Calculated properties

With GGA-PBEsol, we obtain for AgSc$_{4}$AlSe$_{8}$ (P$\bar{4}$2m) (+2.4% uniaxial deformation along [100]) (remark: doubtful) a hole mass (harmonic mean over directions) of 1.110 m_e.